DFT results

formula & space group & case & functional & remark & result \\
\hline
Au$_{6}$CTe & P$\bar{6}$m2 & - & DFT (PBE) & doubtful & mean distance to the closest neighbouring atom 2.494 Å \\
NiBi2 & P31m & on the lattice of PtBi2 & DFT (PBEsol) & - & mean distance to the closest neighbouring atom 2.660 Å; average distance from the Ni site to its 8 nearest neighbors 2.771 Å \\
Pb$_{2}$FeNbO$_{6}$ & P4/mmm & +2.4% biaxial (001) strain at constant perpendicular cell length & DFT (PBE) & not the ground state & mean distance to the closest neighbouring atom 2.159 Å; min. Pb–1NN distance 2.715 Å; distance from Pb to its farthest first-shell neighbor 3.085 Å \\
W$_{4}$SSe$_{7}$ & Pm & +3.6% [010]/[001] shear strain & PBE+D3(BJ) & - & mean distance to the closest neighbouring atom 2.501 Å; min. Se–1NN distance 2.529 Å; distance from Se to its farthest first-shell neighbor 2.543 Å \\
V$_{2}$WNb$_{2}$C$_{5}$ & R$\bar{3}$m & +2% biaxial (0001) strain at constant perpendicular cell length & DFT (PBEsol) & - & mean distance to the closest neighbouring atom 2.167 Å; min. C–1NN distance 2.134 Å; distance from C to its farthest first-shell neighbor 2.237 Å \\
MoVSn$_{2}$Se$_{8}$ & Pm & +1.6% biaxial (001) strain at constant perpendicular cell length & rev-vdW-DF2 & - & mean distance to the closest neighbouring atom 2.603 Å; min. V–1NN distance 2.453 Å; distance from V to its farthest first-shell neighbor 2.620 Å \\
SrHfMo$_{2}$P$_{6}$ & Pma2 & +1.5% biaxial (001) strain at constant perpendicular cell length & DFT (PBEsol) & - & mean distance to the closest neighbouring atom 2.501 Å; min. Sr–1NN distance 3.000 Å; distance from Sr to its farthest first-shell neighbor 3.344 Å \\
K$_{4}$NaAgCl$_{6}$ & Cmmm & +2.25% [010]/[001] shear strain & DFT (PBE) & - & mean distance to the closest neighbouring atom 2.901 Å; min. Ag–1NN distance 2.724 Å; distance from Ag to its farthest first-shell neighbor 2.724 Å \\
cubic BaTiO3 & Pm-3m & +1% uniaxial strain along [110], other dimensions held & DFT (PBEsol) & - & mean distance to the closest neighbouring atom 2.158 Å; min. O–1NN distance 1.989 Å; distance from O to its farthest first-shell neighbor 1.999 Å \\
Cd$_{2}$Hg$_{2}$ZnTe$_{5}$ & R3m & +1.5% biaxial (0001) strain at constant perpendicular cell length & DFT (PBE) & - & mean distance to the closest neighbouring atom 2.839 Å; min. Cd–1NN distance 2.881 Å; distance from Cd to its farthest first-shell neighbor 2.885 Å \\
ScNbO4 & P-4m2 & on the lattice of YNbO4 & DFT (PBEsol) & - & mean distance to the closest neighbouring atom 2.021 Å; average distance from the Sc site to its 4 nearest neighbors 2.066 Å \\
WRuN & P4/nmm & under uniaxial strain of +2.4% in the [100] direction, other dimensions fixed & DFT (r2SCAN) & - & mean distance to the closest neighbouring atom 2.320 Å; min. N–1NN distance 2.134 Å; distance from N to its farthest first-shell neighbor 2.230 Å \\
fluorite-type PtSn2 & Fm-3m & on the lattice of PtIn2 & DFT (PBEsol) & - & mean distance to the closest neighbouring atom 2.760 Å; average distance from the Sn site to its 4 nearest neighbors 2.760 Å \\
MoSi$_{2}$ & P6$_{2}$22 & using the TaSi$_{2}$ cell parameters & DFT (PBEsol) & - & mean distance to the closest neighbouring atom 2.579 Å; average distance from the Mo site to its 10 nearest neighbors 2.688 Å \\
ZrSnSi$_{2}$O$_{8}$ & Pm & using the ZrTiSi$_{2}$O$_{8}$ cell parameters & DFT (PBEsol) & - & mean distance to the closest neighbouring atom 1.723 Å; average distance from the Sn site to its 4 nearest neighbors 1.927 Å \\
Ta$_{3}$TiSe$_{8}$ & - & free-standing 2D crystal & DFT (LDA) & - & mean distance to the closest neighbouring atom 2.523 Å; thickness between the outermost atoms 3.380 Å; unit-cell parameter a 3.415 Å; b-axis length 11.81 Å; average distance from the Ti site to its 6 nearest neighbors 2.509 Å \\